With PET-OMAD-S (machine-learned potential), we obtain for InGa3P3Bi in R3m, No. 160 a bulk modulus of 61 GPa.

Calculations on CaSc2O4 (calcium scandate) in Fd-3m, No. 227 with rigid-ion Morse (force field) yield a bulk modulus of 150 GPa.

Calculations on Ta2Ru2NiCo3 in C2/m with PET-OMat-S (machine-learned potential) yield a bulk modulus of 231 GPa.

With PBEsol, we obtain for BiSb3Si2O10 in P1, No. 1 a bulk modulus of 73 GPa.

Calculations on CdSbP in P3m1, No. 156 with r²SCAN+rVV10 yield a bulk modulus of 60 GPa.

With PBEsol, we obtain for Li2AcAlTe2SeS in Cm a bulk modulus of 41 GPa.

With BEEF-vdW, we obtain for SrCa3Cu in Pm-3m a bulk modulus of 19 GPa.

With PBEsol, we obtain for Au2HPS4 in P1, No. 1 a bulk modulus of 8 GPa.

Calculations on GeSiO4 in P2/c, No. 13 with r2SCAN yield a bulk modulus of 294 GPa.

With MACE-MPA-0 (machine-learned potential), we obtain for Ti3Cu4Si2 in P-62m a bulk modulus of 140 GPa.

With HSE06, we obtain for intermetallic ZnNi2Cu3 in P6/mmm, No. 191 a bulk modulus of 126 GPa.

Calculations on intermetallic ZrPtCoZn in I-4m2, No. 119 with PBEsol yield a bulk modulus of 177 GPa.

Calculations on Li2GeTe3 in Imm2, No. 44 with PET-OMat-S (machine-learned potential) (remark: doubtful: the cell is unstable against strain in DFT) yield a bulk modulus of 22 GPa.

Calculations on KLi2AsBr6 in R-3, No. 148 with PBEsol yield a bulk modulus of 13 GPa.

Calculations on the aluminum thallium antimonide AlTlSb2 in I-42d, No. 122 with PET-MAD-S 1.6 (machine-learned potential) yield a bulk modulus of 45 GPa.

Calculations on RbHgBiF6 in P312 with PBEsol yield a bulk modulus of 22 GPa.

Calculations on CaFeOS in P21, No. 4 with PET-OMat-S+D3(BJ) (machine-learned potential) yield a bulk modulus of 71 GPa.

Calculations on Hg3Zn3Se3STe2 in Cm, No. 8 with PET-OMat-S (machine-learned potential) yield a bulk modulus of 44 GPa.

With Stillinger-Weber (force field), we obtain for Cd6S2SeTe3 in P3m1, No. 156 a bulk modulus of 48 GPa.

With MACE-MPA-0 (machine-learned potential), we obtain for the titanium tantalum gallium nitride Ti3TaGa2N2 in P3m1, No. 156 a bulk modulus of 163 GPa.

Calculations on Ba4SbAs in P4/mmm, No. 123 with PBEsol yield a bulk modulus of 27 GPa.

Calculations on Li2MgThTe4 in P2/m with PBEsol yield a bulk modulus of 35 GPa.

With PBEsol, we obtain for MgCd4ZnS6 in P3m1 a bulk modulus of 62 GPa.

Calculations on intermetallic Ti3NiRh2 in P4/mmm, No. 123 with HSE06 yield a bulk modulus of 197 GPa.